Calculated properties

vdW-DF3-opt2 predicts that monoclinic Tl2Ge7S8 (P2_1/c, No. 14) has a calculated band gap of a free layer of 1.04 eV.
r2SCAN+D4 predicts that 1T-ZrTe2 (P-3m1) has a calculated band gap of a free layer of 0.00 eV.
r2SCAN+rVV10 gives InGa2Te3 (C2/m) a calculated band gap of a free layer of 1.62 eV.